First-principles data

According to harmonic transition-state theory on RPBE//rev-vdW-DF2, Ti(CH₃CH(CH₂)CH₃)I3* → TiI₃* + CH₃CH(CH₂)CH₃* on the Al-terminated γ-TiAl(110) surface has a log10 of the forward rate constant in s⁻¹ at 200 °C of 9.9, a log10 of the forward rate constant in s⁻¹ at 300 °C of 10.4, a log10 of the forward rate constant in s⁻¹ at 400 °C of 10.8 and a common logarithm of the rate constant of the back reaction in s⁻¹ per site, at 300 °C and unit coverages of 6.1.
According to r2SCAN, F_O in amorphous In-Ga-Zn-O (In:Ga:Zn = 2:1:3) (at an O site originally bonded to In at 2.05 Å, Zn at 2.16 Å, In at 2.28 Å, In at 2.29 Å, Fermi level at the conduction band minimum, against ½F2 and ½O2) (remark: a learned potential made the glass; not checked against measurements; one site in one model) has an energy required to form the defect in charge state +1 of -1.57 eV.
According to RPBE//rev-vdW-DF2, the surface reaction CH₃CH* + O* ⟶ CH₃C* + OH* on the Ru(101̄5) slab (remark: not checked against measurements) has a reaction energy for separately adsorbed reactants and products of 0.02 eV.
According to HSE06 on r²SCAN+rVV10 geometries, antipolar orthorhombic (Pbca) Hf0.5Zr0.5O2 with Ce on 18.8% of the cation sites (stress-free, one quasi-random Hf13Zr13Ce6O64 cell) (remark: not checked against measurements) has a ΔE relative to the polar Pca2_1 phase of 2.4 meV per formula unit.
According to r2SCAN, an In atom (bonded to 5 O and 1 H; to 5 O without the defect; 1.94 Å from the defect) at interstitial H (charge -1; as H on metal; nearest metals Zn at 1.8 Å, In at 1.9 Å, Zn at 2.5 Å, Ga at 2.8 Å and In at 3.1 Å) in low-density amorphous InGaZnO₄ (5.53 g/cm³) (remark: not checked against measurements; a learned potential made the glass; usually not the lowest form at this charge; without the cell's charged background, about 0.2 eV higher per unit of positive charge; with the core hole its sign may differ) has an In 1s binding energy shift in the initial-state approximation, relative to the In mean in the pristine film of -0.02 eV and an initial-state indium 1s core-electron binding energy minus that of the same atom without the defect of -0.29 eV.
At the HSE06 + Boltzmann transport with a constant mean free path level, MoPt₂ (space group Immm, #71) (relaxed using the r2SCAN functional, a the shortest axis and c the longest) (remark: the same calculation in r2SCAN missed its lab check; the lattice has imaginary phonons at 295 K in one or more functionals; so anisotropic that a polycrystal's value can lie far from the mean) shows a low-field ordinary Hall constant at 295 K for a field applied along the a direction (positive if hole-like) of 1.45 ×10⁻¹⁰ m³/C, an ordinary low-field Hall coefficient RH for B ∥ b at 295 K (negative for electrons) of 0.067 ×10⁻¹⁰ m³/C, a low-field ordinary Hall coeff. (295 K, B ∥ c, n-type negative) of 1.30 ×10⁻¹⁰ m³/C and a directional mean of the ordinary Hall coefficient for ωcτ ≪ 1 at 295 K (RH < 0 for electrons) of 0.938 ×10⁻¹⁰ m³/C.
At the transition-state theory on r²SCAN+rVV10 level, the etch step *Re + *Cl → ReCl(g) (the Re is an adatom, and takes Cl from the terrace) on Re(0001) whose terrace holds 1.0 Cl atoms per nm² (A = 1.05 nm² per surface cell) (remark: not checked against measurements; the products lie above the transition state) shows a log10 of the rate constant of the barrier-crossing step at 25 °C, with k in s⁻¹ of 2.3, a log10 of the rate constant of the barrier-crossing step at 250 °C, with k in s⁻¹ of 6.9 and a log10 of the rate constant of the barrier-crossing step at 600 °C, with k in s⁻¹ of 9.4.
According to ωB97M-V//ωB97X-D3(BJ), the gas-phase ion-pair formation e⁻ + Mo(NtBu)2(OH) → Mo(NtBu)2⁺ + OH⁻ + e⁻ (remark: not checked against measurements) has a 0 K thermochemical threshold energy of 9.37 eV.
According to LDA, vacancy-compensated Gd-doped Pca2₁ HfO₂, Gd on 12.5% of cation sites and vacancies on 3.12% of O sites (zero pressure, one Hf₂₈Gd₄O₆₂ SQS) (remark: not checked against measurements) has a Hill average of the bulk modulus, KH of 220 GPa and an isotropic aggregate shear modulus, (GV + GR)/2 of 93 GPa.
According to scalar-relativistic r²SCAN, the isolated neutral Zr–Xe diatomic system (different orbitals for different spins, lowest state found) has an expectation value of S² at a separation of 2.4 Å of 6.01, an expectation value of S² at a separation of 2.6 Å of 6.01, an expectation value of S² at a separation of 2.8 Å of 6.00, an expectation value of S² at a separation of 3 Å of 6.00 and an expectation value of S² at a separation of 3.25 Å of 6.00.
At the one-shot HSE06 on r²SCAN+rVV10 orbitals and geometries level, an unsupported 6-cation-layer HfO₂ (1̄11) slab cleaved from the monoclinic P21/c phase (bare, doped with 1 La for Hf and 1 F for O per 44 Å² cell, dopants in the second cation layer) (remark: not checked against measurements; the k-mesh can miss a band edge) shows an ionization energy of the surface near the dopants of 7.78 eV, an ionization potential on the side away from the dopants of 7.30 eV, an E_vac − E_CBM at the surface near the dopants of 2.62 eV, a far-side electron affinity of 2.14 eV and a calculated VBM–CBM gap (counting any surface states) of 5.16 eV.
According to optB88-vdW//rev-vdW-DF2, Mo(NH)F₃_ads + H_ads → Mo(NH)F₂_ads + HF_ads on Mo₂N(001) (β phase, Mo/N-terminated) (remark: the same calculation in rev-vdW-DF2 missed its lab check) has an activation barrier from reactants adsorbed at infinite separation of 2.38 eV.
At the r²SCAN+rVV10 level, Mo6 cluster on Mo(110) (most stable flat-lying geometry) shows a shortest Mo-Mo distance in the cluster of 2.49 angstrom, a shortest distance to a surface Mo atom of 2.47 angstrom, a cluster charge by Bader (QTAIM) partitioning of -0.57 e, a net spin magnetization of the cluster by Hirshfeld partitioning of 0.0 μ_B and a cluster–support adhesion energy, E_adh (gas-phase cluster fixed in the adsorbed geometry as reference, positive for binding) of 21.17 eV.
According to transition-state theory on r²SCAN+rVV10, the reaction Si-N + H2S → Si-SH + H-N of one molecule with one Si-N bond in hydrogenated amorphous silicon carbonitride (SiCN:H) with 39% H (modelled as Si36N22C28H54) (at one 1.71 Å bond picked for a low transition state, with the attacked Si bonded to 4 N, and the leaving N to 1 H and 2 Si at angles of 112° and 127° to the bond) (remark: not checked against measurements; the glass is a bond-switching model; rough, as the saddle's unstable mode wasn't resolved; the attacked bond doesn't fully break; a higher saddle may lie on the way; the product is barely a minimum; no tunnelling or back reaction) has a pre-exponential factor including the ZPE term at 900 °C (log10 of the value in s⁻¹) of 10.8.
At the LAK on r²SCAN geometries level, an In atom (bonded to 6 O and 1 H; to 6 O without the defect; 2.22 Å from the defect) at interstitial H (charge -1; as H on metal; nearest metals In at 1.8 Å, In at 2.2 Å, Ga at 2.3 Å, In at 2.6 Å and Ga at 3.5 Å) in amorphous oxide of In and Ga in the atomic ratio 2:1 (remark: such values missed their lab check, which had only other elements; a learned potential made the glass; usually not the lowest form at this charge) shows a ¹¹⁵In quadrupolar coupling constant C_Q of -219 MHz.
At the LAK on r²SCAN geometries level, an O atom (bonded to 1 In and 3 Ga; 3.21 Å from the defect) at an O vacancy holding one H (charge +1; as H on metal; the missing O was bonded to 1 In and 2 Ga; nearest metals Ga at 1.8 Å, Ga at 2.2 Å, In at 2.5 Å, Ga at 2.8 Å and In at 3.6 Å) in amorphous In-Ga oxide (In:Ga = 1:1) (remark: such values missed their lab check; a learned potential made the glass) shows a ¹⁷O quadrupole coupling constant (C_Q) of -2.85 MHz.
At the PBE0-D3(BJ)//ωB97X-D3(BJ) level, the gas-phase dissociative ionization e⁻ + Al(CF3)Cl → Al(CF3) + Cl⁺ + 2 e⁻ (remark: not checked against measurements) shows a 0 K thermochemical threshold energy of 16.52 eV.
According to transition-state theory on ωB97M-V//r²SCAN+rVV10, the reaction C6H6N* + H2O → aniline + OH* at a full inhibitor layer of aniline (bound by aniline + OH* → C6H6N* + H2O; 4.5 per nm²) on amorphous Al2O3 with 7.2 OH per nm² (1.11 nm² cell, gas at 10 Pa) (remark: r2SCAN+rVV10 missed its lab check on layers' densities and losses; a higher saddle may lie on the way; one patch of a glass that a learned potential made; the slab has a lower form) has an Arrhenius activation energy of the surface reaction starting from the adsorbed state at 250 °C of 1.29 eV, a log k (base 10, k in s⁻¹) for the surface reaction from the adsorbed state at 250 °C of 0.7, a log10 of the reverse rate constant in s⁻¹ at 250 °C of 2.6 and a log10 of the reaction probability per surface collision at 250 °C of -8.5.
At the HSE06 (relaxed in HSE06) + transition-state theory with r²SCAN prefactors level, V_O in a-In-Ga-O (In:Ga = 1:5) (realization no. 4 of the 180-atom cell) (remark: a learned potential made the glass; not checked against measurements; corrected for the glass's own relaxation) shows a log10 diffusion coefficient (cm²/s) of the defect with charge +2 at T = 100 °C of -17.3, a log10 diffusion coefficient (cm²/s) of the defect with charge +2 at T = 200 °C of -13.9, a log10 diffusion coefficient (cm²/s) of the defect with charge +2 at T = 300 °C of -11.6 and a log10 diffusion coefficient (cm²/s) of the defect with charge +2 at T = 400 °C of -9.9.
According to PBEsol on HSE06 geometries, Ga on Si's site next to N on O's site in α-quartz SiO2 (space group P3221) (charge 0, spin 1, about C1 symmetry, nucleus: O with 1 Si at 1.59 Å and 1 Ga at 1.77 Å, 2.86 Å from the atom with the most spin) has an a_iso(¹⁷O) of -2.62 MHz, an axial component of the ¹⁷O hyperfine tensor, (A∥ − A_iso)/2 of -2.54 MHz, a ¹⁷O quadrupolar coupling constant CQ of -4.63 MHz and a spin density integrated over the atom's Voronoi cell of 0.028 electrons.
At the ωB97M-V//ωB97X-D3(BJ) level, dissociative electron capture by gaseous TaF₄(NCO) to give TaF₃(NCO)⁻ and atomic fluorine (remark: not checked against measurements) shows a 0 K thermochemical threshold energy of 3.90 eV.
According to r2SCAN, Sb_Ge at the perfect screw dislocation in germanium (space group Fd3̄m, #227) (Burgers vector 1/2⟨110⟩, line along ⟨110⟩, core structure: glide set, reconstructed with a double period, one defect per 16.1 Å of line) has a shortest interatomic distance from Sb in the bulk crystal (charge state +1) of 2.63 angstrom and a Löwdin partial charge of Sb in the bulk for the +1 charge state of 0.37 e.
At the r²SCAN+rVV10//rev-vdW-DF2 level, NO adsorbed on Si-terminated hexagonal MoSi2(10-11) (remark: the same calculation in rev-vdW-DF2 missed its lab check; some starts fell apart, so it may be short-lived) shows a surface binding energy of the adsorbate, Eb (negative if bound) of -2.62 eV and an energy of formation from NH₃(g), H₂O(g) and H₂(g) of 1.84 eV.
According to rev-vdW-DF2, a layer of surface-bound CH on (010)-oriented NiSi with nickel–silicon termination (unit cell with b < a < c) (lateral cell area: 1.16 nm²) (remark: the surface itself rearranges; lies above a mixture of thinner and denser layers in rev-vdW-DF2) has a work function at a coverage of 11.3 per nm² of 4.00 eV and an average net Bader charge on each adsorbate at 11.3 nm^-2 of -1.37 e.